Computed values

compound	space group	case	theory	remark	ΔE_f [eV]
trigonal In2GaSbAs2	P3m1	As_i^{0}, 36-atom supercell, referenced to the pure elements	PBE+D3(BJ)	doubtful: it includes the strain energy of another functional's geometry	2.31
CuAu-ordered Ga0.5Al0.5N	P-4m2	Ga_Al^{0}, 32-atom supercell, referenced to the pure elements	PBEsol	-	1.76